First-principles data

Calculations on a GaRu<sub>5</sub>Ti<sub>4</sub>(110) slab in P4/mmm (4.3 Å film) with HSE06 hybrid DFT (remark: doubtful: it includes the strain energy of another functional's geometry) yield a surface energy γ of 2.76 J/m^2.
Calculations on the (110) surface of ScNiSn in F-43m (10.8 Å film) with mBEEF (remark: doubtful: it includes the strain energy of another functional's geometry) yield a surface energy γ of 1.35 J/m^2.
Calculations on the (101) surface of Ba2Ag in I4/mmm (11.7 Å film) with PBEsol+D3(BJ) (remark: doubtful: it includes the strain energy of another functional's geometry) yield a surface energy γ of 0.72 J/m^2.
Calculations on an Al<sub>2</sub>AgSrSi(010) slab in Imm2 (10.9 Å film) with DFT (PBEsol) yield a surface energy γ of 1.00 J/m^2.